DFT results

At the LDA level, Mo$_{2}$CrVN$_{4}$ in P$\bar{3}$m1, trigonal (m/n superlattice, m = 1, n = 1) (remark: doubtful: it includes the strain energy of another functional's geometry) shows an E$_{form}$ of -1.0 eV atom⁻¹.
At the PET-OMat-S (machine-learned potential) level, InYAg$_{2}$Te$_{4}$ in I$\bar{4}$, tetragonal (m/n superlattice, m = 1, n = 1) shows an E$_{form}$ of -0.5 eV atom⁻¹.
At the SCAN level, TaVNb2N4 in Pmm2 (2 + 2 superlattice) (remark: doubtful: it includes the strain energy of another functional's geometry) shows an E$_{form}$ of -1.2 eV atom⁻¹.
At the MACE-MPA-0 (machine-learned potential) level, Ni$_{4}$PtPdFe$_{2}$ in Pm, monoclinic (m/n superlattice, m = 2, n = 2) shows an E$_{form}$ of -0.1 eV atom⁻¹.
At the LDA level, SnGeS$_{2}$Se$_{2}$ in P3m1, trigonal (m/n superlattice, m = 1, n = 1) shows an E$_{form}$ of -0.4 eV atom⁻¹.
At the r2SCAN level, Li$_{2}$NaRbSe$_{4}$ in P$\bar{6}$m2, hexagonal (m/n superlattice, m = 1, n = 1) (remark: doubtful: it includes the strain energy of another functional's geometry) shows an E$_{form}$ of -0.9 eV atom⁻¹.
According to PBE, AlGaCO in P3m1, trigonal has an E$_{form}$ of -0.7 eV atom⁻¹.
At the PBE+D4 level, CdZnSe2 in P63mc (remark: doubtful: it includes the strain energy of another functional's geometry) shows an E$_{form}$ of -0.6 eV atom⁻¹.
At the PBEsol level, CdHg2Se3 in C2 shows an E$_{form}$ of -0.3 eV atom⁻¹.
At the SevenNet-l3i5 (machine-learned potential) level, ZnMgSi$_{2}$O$_{6}$ in Cm, monoclinic (m/n superlattice, m = 1, n = 1) shows an E$_{form}$ of -2.3 eV atom⁻¹.
At the LDA level, NiPdMnFe in Pmmm, orthorhombic (remark: doubtful: it includes the strain energy of another functional's geometry) shows an E$_{form}$ of 0.1 eV atom⁻¹.
According to PBE, YLaO$_{3}$ in P3m1, trigonal has an E$_{form}$ of -3.5 eV atom⁻¹.
At the r2SCAN level, a two-dimensional (2D) nanosheet of Cd₂AsBr (remark: doubtful: it includes the strain energy of another functional's geometry) shows an E$_{form}$ of -0.4 eV atom⁻¹.
According to LDA, Ni$_{2}$CoFeB$_{4}$ in Pmm2, orthorhombic (m/n superlattice, m = 1, n = 1) has an E$_{form}$ of -0.4 eV atom⁻¹.
At the PET-MAD-S 1.6 (machine-learned potential) level, Al$_{2}$In$_{2}$AsPSb$_{2}$ in Pmm2, orthorhombic (m/n superlattice, m = 1, n = 1) shows an E$_{form}$ of -0.3 eV atom⁻¹.
At the PBEsol level, trigonal Pd₂Ni₂SeSTe₂ in No. 156 (SL with (m, n) = (2, 2)) shows an E$_{form}$ of -0.2 eV atom⁻¹.